Computed values

r2SCAN+rVV10 predicts that tetragonal (P42/nmc) ZrO2 with Gd on 12.5% of the cation sites and compensating vacancies on 3.12% of the O sites (clamped to the polar phase's (001) plane at +2% biaxial strain, in its own lowest orientation, one quasi-random Zr28Gd4O62 cell) (remark: the tetragonal cell is distorted, and is tetragonal only on average) has a density of 6.041 g/cm³ and an effective polar phonon frequency of 277 cm-1.
DFT (PBEsol) predicts that randomly placed Pt atoms on Ni sites in NiSi2 (Fm-3m) (12.1 per 100 lattice sites, or 36% of the Ni sites) has a density of 6.45 g/cm³ and a volume change from the perfect crystal with as many sites (uncertain by 0.5 points or more) of 8.0 %.